DFT results

| formula | case | theory | remark | E_seg(Y) relative to the slab's central layers (negative means segregation is preferred) [eV per Y] |
|---|---|---|---|---|
| free-standing ZrO₂ slab (parent phase: monoclinic P21/c, orientation: (-111), cation layers: 6) | bare, 1 Y_Zr and 1 H_i per 44 Å² cell, dopant sites in the top cation layer | one-shot HSE06 on r2SCAN+rVV10 orbitals and geometries | the same calculation in r2SCAN+rVV10 missed its lab check | -1.665 |
| unsupported (001) nanosheet comprising 6 cationic layers of orthorhombic Pca21-HfO₂ | polar c axis, 1 × 2 in-plane cell, 2 OH⁻/H⁺ pairs (OH⁻ added to the positive face, H⁺ to the negative face), 1 substitutional Y_Hf and 1 interstitial H per 52 Å² cell, dopants at the negative face in its outermost cation layer | PBEsol on r2SCAN+rVV10 geometries | the same calculation in r2SCAN+rVV10 missed its lab check; includes a rearrangement of a face with the dopants in the middle | -1.306 |